Compound; Theory; Remark; Energy of the lowest-lying plasmon mode for the most conducting or the mean polarization [eV]
γ-CMo; r²SCAN+rVV10, for the best-conducting or the mean polarisation; above a zero of ε1 at 0.85 eV that is too damped to count; 14.95